Calculated properties

Task: estimate the r2SCAN meta-GGA result for Co2MnO5(OH) (#31).
Answer: volume per atom 8.0 A^3/atom

Task: estimate the r2SCAN meta-GGA result for MgSc3GeN5 (#6).
Answer: volumetric mass density 4.37 g cm⁻³, formation energy with respect to competing phases 64 meV atom⁻¹, energy of cohesion 5.70 eV atom⁻¹ and total DOS at the Fermi energy 0.04 per eV per atom

Q: What does r2SCAN meta-GGA give for Fe3CuAl4 (#139)?
A: The volumetric mass density is 5.63 g cm⁻³, the energy of cohesion is 4.27 eV atom⁻¹ and the total DOS at the Fermi energy is 0.486 per eV per atom.

Task: estimate the AMSET (on r²SCAN's bands) result for CdGeN2 (#33) (light: 520, lifetime: 1, gap: HSE06, bands: semilocal).
Answer: electron mobility in the cell 806.9 cm2/V·s and hole mobility μ_p in the solar cell 22.0 cm2/V·s